Calculated properties

We ran DFT (PBEsol) on orthorhombic Y₂NiCu [No. 38] (on the lattice of La2NiCu) and found that its mean nearest-neighbour distance is 2.737 Å and its ⟨d⟩ from the Y site to its 7 NNs is 3.013 Å.
When rhombohedral CoNiGeSi₃ [No. 160] (+1.6% uniaxial strain along [0001], other dimensions held) is calculated with r2SCAN meta-GGA, the mean nearest-neighbour distance is 2.318 Å, the smallest first-neighbour distance of nickel is 2.356 Å and the longest Ni bond length in the first coordination shell is 2.520 Å.
When trigonal CoCuIn₃ [No. 156] (+3% biaxial strain in the (11-20) plane, other dimensions held) is calculated with r2SCAN meta-GGA, the mean nearest-neighbour distance is 2.671 Å, the smallest first-neighbour distance of copper is 2.699 Å and the longest Cu bond length in the first coordination shell is 3.066 Å.
We ran r2SCAN meta-GGA on hexagonal TiRu₃ [No. 194] and found that its mean nearest-neighbour distance is 2.656 Å, its a-axis length is 5.493 Å, its c lattice constant is 4.282 Å and its ⟨d⟩ from the Ru site to its 12 NNs is 2.707 Å.
When Ti2Sn2Te3SSe4 [P1] (+2.4% shear strain between [010] and [001]) is calculated with HSE06 hybrid DFT, the mean nearest-neighbour distance is 2.441 Å, the smallest first-neighbour distance of sulfur is 2.262 Å and the longest S bond length in the first coordination shell is 2.428 Å.
We ran r2SCAN meta-GGA on trigonal CsNaMg₂Sb₂ [No. 164] (on the lattice of CsNaCd2Sb2) and found that its mean nearest-neighbour distance is 3.111 Å and its ⟨d⟩ from the Mg site to its 7 NNs is 3.001 Å.
We ran r2SCAN meta-GGA on YZr2Au [P4mm] (on the lattice of YZr2Ni) and found that its mean nearest-neighbour distance is 2.979 Å and its ⟨d⟩ from the Au site to its 4 NNs is 2.890 Å.
We ran DFT (PBEsol) on tetragonal Al₃N₂As [No. 119] (on the lattice of Ga3N2As) and found that its mean nearest-neighbour distance is 2.059 Å and its mean radius of the first coordination shell around the aluminum site is 1.994 Å.
We ran r2SCAN meta-GGA on CuAu-I ordered InGaAs₂ [No. 115] (+3% uniaxial strain along [001], other dimensions held) and found that its mean nearest-neighbour distance is 2.543 Å, its smallest first-neighbour distance of indium is 2.648 Å and its longest In bond length in the first coordination shell is 2.648 Å.
When trigonal Hg₆SSe₂Te₃ [No. 156] (on the lattice of Cd6SSe2Te3) is calculated with r2SCAN meta-GGA, the mean nearest-neighbour distance is 2.690 Å and the ⟨d⟩ from the Hg site to its 4 NNs is 2.734 Å.
We ran HSE06 hybrid DFT on rhombohedral MgCd₂ZnO₄ [No. 160] (+1.8% shear strain between [0001] and [11-20]) and found that its mean nearest-neighbour distance is 2.041 Å, its smallest first-neighbour distance of oxygen is 1.946 Å and its longest O bond length in the first coordination shell is 2.196 Å.
When tetragonal Ga₂SbSe₄ [No. 87] (on the lattice of Ga2SbS4) is calculated with r2SCAN meta-GGA, the mean nearest-neighbour distance is 2.471 Å and the ⟨d⟩ from the Se site to its 2 NNs is 2.403 Å.
We ran r2SCAN meta-GGA on hexagonal TaCuNi [No. 194] (on the lattice of TaIrNi) and found that its mean nearest-neighbour distance is 2.528 Å and its ⟨d⟩ from the Cu site to its 14 NNs is 2.778 Å.
We ran HSE06 hybrid DFT on tetragonal Ca₃SnSe₄ [No. 123] (-2.4% biaxial strain in the (001) plane, other dimensions held) and found that its mean nearest-neighbour distance is 2.911 Å, its smallest first-neighbour distance of selenium is 2.911 Å and its longest Se bond length in the first coordination shell is 3.015 Å.
When monoclinic Te₂SeSO₈ [No. 8] (+3% biaxial strain in the (010) plane, other dimensions held) is calculated with r2SCAN meta-GGA, the mean nearest-neighbour distance is 1.715 Å, the smallest first-neighbour distance of selenium is 1.698 Å and the longest Se bond length in the first coordination shell is 1.720 Å.
We ran r2SCAN meta-GGA on RbAuS2 [Pmmm] (on the lattice of KAuS2) and found that its mean nearest-neighbour distance is 2.600 Å and its ⟨d⟩ from the Rb site to its 14 NNs is 3.567 Å.
We ran r²SCAN+rVV10 on W2TiMoSe8 [Pmm2] (+1.5% shear strain between [010] and [100]) and found that its mean nearest-neighbour distance is 2.529 Å, its smallest first-neighbour distance of titanium is 2.518 Å and its longest Ti bond length in the first coordination shell is 2.609 Å.
When trigonal Cd₂B [No. 164] (on the lattice of Mg2B) is calculated with DFT (PBEsol), the mean nearest-neighbour distance is 2.488 Å and the mean radius of the first coordination shell around the cadmium site is 2.933 Å.
We ran DFT (PBEsol) on tetragonal Cs₂TeCl₂Br₄ [No. 139] (on the lattice of Rb2TeCl2Br4) and found that its mean nearest-neighbour distance is 2.876 Å and its ⟨d⟩ from the Cs site to its 12 NNs is 3.737 Å.
We ran r2SCAN meta-GGA on Fe2Co3Sn [P-3m1] (on the lattice of Fe2Co3Ge) and found that its mean nearest-neighbour distance is 2.398 Å and its ⟨d⟩ from the Sn site to its 8 NNs is 2.499 Å.
When monoclinic In₃Al₂Bi₂ [No. 12] (on the lattice of In3Ga2Bi2) is calculated with DFT (PBEsol), the mean nearest-neighbour distance is 2.792 Å and the ⟨d⟩ from the Al site to its 6 NNs is 2.825 Å.
We ran HSE06 hybrid DFT on chalcopyrite zinc tin arsenide (+1% biaxial strain in the (001) plane, other dimensions held) and found that its mean nearest-neighbour distance is 2.536 Å, its smallest first-neighbour distance of tin is 2.632 Å and its longest Sn bond length in the first coordination shell is 2.632 Å.
When wolframite-type nickel molybdate [No. 13] (+2.4% uniaxial strain along [100], other dimensions held) is calculated with HSE06 hybrid DFT (remark: not the ground state), the mean nearest-neighbour distance is 1.855 Å, the smallest first-neighbour distance of oxygen is 1.774 Å and the longest O bond length in the first coordination shell is 2.168 Å.
When Cd2SnO4 [Pbam] (+1.2% shear strain between [001] and [010]) is calculated with HSE06 hybrid DFT, the mean nearest-neighbour distance is 2.122 Å, the smallest first-neighbour distance of tin is 2.047 Å and the longest Sn bond length in the first coordination shell is 2.101 Å.